Calculated properties

Compound  Symmetry  Theory  ρ [g/cm^3]  ΔE vs. competing phases [meV per atom]
NiSnO3 (nickel stannate)  R3c, rhombohedral  r²SCAN+U  6.79  22